monoclinic Ga2O3, Co-for-Ga substitution, Wyckoff site 4i, x = 0.34, y = 0, z = 0.19 by DFT-HSE06 (remark: further charges may be stable) => transition level above valence band (+1/0) 0.83 eV, transition level below conduction band (+1/0) 3.37 eV, transition level above valence band (0/-1) 2.51 eV, transition level below conduction band (0/-1) 1.70 eV
ordered Cd0.25Zn0.75Se [Amm2, no. 38], interstitial H atom by DD-RSH-CAM => transition level above valence band (+1/-1) 1.84 eV, transition level below conduction band (+1/-1) 0.77 eV
monoclinic HfO2 [P21/c], Ti on Hf's site next to a vacancy of Hf by DFT-HSE06 (remark: Ti_Hf–v_Hf(-4) may not be converged; some electrons of Ti_Hf–v_Hf(-5) may be the host's own; Ti_Hf–v_Hf(-5) may not be converged; Ti_Hf–v_Hf can rearrange into a lower defect) => transition level above valence band (-4/-5) 4.98 eV, transition level below conduction band (-4/-5) 0.71 eV
SnPbTe2 [R3m, no. 160], Sb-for-Sn substitution by r2SCAN+rVV10 with HSE06 band edges (remark: further charges may be stable) => transition level above valence band (+1/-1) 0.32 eV, transition level below conduction band (+1/-1) 0.21 eV
Mg6SeS5 [C2/m, no. 12], Al-for-Mg substitution, Wyckoff 8j, x = 0.24, y = 0.33, z = 0.75 by DFT-HSE06 => transition level above valence band (+1/0) 3.14 eV, transition level below conduction band (+1/0) 0.40 eV, transition level above valence band (0/-1) 3.16 eV, transition level below conduction band (0/-1) 0.38 eV
Hf2(CN2)N2 [P-3m1], Nb on Hf's site by DFT-HSE06 => transition level above valence band (+1/0) 2.69 eV, transition level below conduction band (+1/0) 0.85 eV, transition level above valence band (0/-1) 2.99 eV, transition level below conduction band (0/-1) 0.55 eV
pyrite-type PtP2 [Pa-3], O on P's site by r2SCAN with HSE06 band edges (remark: further charges may be stable) => transition level above valence band (+1/0) 0.86 eV, transition level below conduction band (+1/0) 0.82 eV, transition level above valence band (0/-1) 1.14 eV, transition level below conduction band (0/-1) 0.54 eV
Li2(OH)I [Pnma], H vacancy by DFT-HSE06 => transition level above valence band (+1/0) 1.58 eV, transition level below conduction band (+1/0) 3.87 eV, transition level above valence band (0/-1) 2.27 eV, transition level below conduction band (0/-1) 3.18 eV
CuSrAs [P6_3/mmc, no. 194], Li-for-Sr substitution by DFT-HSE06 => transition level above valence band (0/-1) 0.00 eV, transition level below conduction band (0/-1) 0.54 eV
AgCaSbTe3 [P2_1/m, no. 11], Sn-for-Sb substitution by r2SCAN+rVV10 with HSE06 band edges => transition level above valence band (0/-1) 0.00 eV, transition level below conduction band (0/-1) 1.21 eV
Zn2BaO3 [Immm, no. 71], F-for-O substitution, 2c position, (x, y, z) = (0.5, 0.5, 0) by DFT-HSE06 => transition level above valence band (+1/0) 3.15 eV, transition level below conduction band (+1/0) 0.00 eV
AgTaO3 [R-3c], Sr on Ag's site by r2SCAN with HSE06 band edges (remark: further charges may be stable) => transition level above valence band (+1/0) 3.37 eV, transition level below conduction band (+1/0) 0.00 eV
Rb2S2 [P-62m, no. 189], Br-for-S substitution, Wyckoff site 4h, x = 1/3, y = 2/3, z = 0.18 by DFT-HSE06 => transition level above valence band (+1/-1) 1.04 eV, transition level below conduction band (+1/-1) 1.64 eV
Sn8Ba13Si6As22 [I-42m, no. 121], missing As atom, Wyckoff site 8i, x = 0.17, y = 0.17, z = 0.97 by r2SCAN+rVV10 with HSE06 band edges => transition level above valence band (+1/-1) 0.84 eV, transition level below conduction band (+1/-1) 0.34 eV
rocksalt CdO, Cd self-interstitial by r2SCAN with HSE06 band edges (remark: further charges may be stable) => transition level above valence band (+2/+1) 0.87 eV, transition level below conduction band (+2/+1) 0.03 eV, transition level above valence band (+1/0) 0.89 eV, transition level below conduction band (+1/0) 0.01 eV
SnCa2O4 [Pbam, no. 55], missing O atom, Wyckoff position 4g (0.23, 0.05, 0) by DFT-HSE06 (remark: further charges may be stable) => transition level above valence band (+2/+1) 2.98 eV, transition level below conduction band (+2/+1) 1.55 eV, transition level above valence band (+1/0) 3.17 eV, transition level below conduction band (+1/0) 1.37 eV
sinoite (Si2N2O), O-on-N antisite defect next to a missing Si atom by PBE0 (remark: O_N–v_Si can rearrange into a lower defect) => transition level above valence band (+1/0) 1.74 eV, transition level above valence band (0/-1) 2.38 eV, transition level above valence band (-1/-2) 3.51 eV
In3AgP2Se2 [P-4m2, no. 115], missing Se atom by r2SCAN+rVV10 with HSE06 band edges (remark: further charges may be stable) => transition level above valence band (+2/0) 0.15 eV, transition level below conduction band (+2/0) 0.79 eV
α-BeO, beryllium divacancy by PBE0 (remark: v_Be–v_Be(+1) can rearrange into a lower defect; the host may rearrange around v_Be–v_Be(+1); v_Be–v_Be can rearrange into a lower defect) => transition level above valence band (+1/0) 1.55 eV
HfInCuS4 [Imma, no. 74], Nb-for-Hf substitution by DFT-HSE06 => transition level above valence band (+1/0) 0.61 eV, transition level below conduction band (+1/0) 0.69 eV, transition level above valence band (0/-1) 1.13 eV, transition level below conduction band (0/-1) 0.17 eV
quartz (SiO2) [P3_221, no. 154], S-for-O substitution next to a Sn-for-Si substitution by DFT-HSE06 (remark: S_O–Sn_Si(+3) may not be converged) => transition level above valence band (+3/+1) 1.07 eV, transition level below conduction band (+3/+1) 6.72 eV
wurtzite-stannite ZnCu2SiS4, interstitial H atom by r2SCAN with HSE06 band edges => transition level above valence band (+1/-1) 1.13 eV, transition level below conduction band (+1/-1) 1.54 eV
LaB3O6 [C2/c, no. 15], Mg-for-La substitution by r2SCAN with HSE06 band edges (remark: further charges may be stable) => transition level above valence band (0/-1) 1.69 eV, transition level below conduction band (0/-1) 5.70 eV
perovskite TiCaO3 [Pnma, no. 62], N-for-O substitution, on the 8d position, fractional coordinates 0.21, 0.54, 0.71 by DFT-HSE06 (remark: further charges may be stable; By its imaginary polar vibration the perfect crystal would distort at 0 K, and these numbers are for the undistorted form) => transition level above valence band (+3/-1) 2.03 eV, transition level below conduction band (+3/-1) 1.90 eV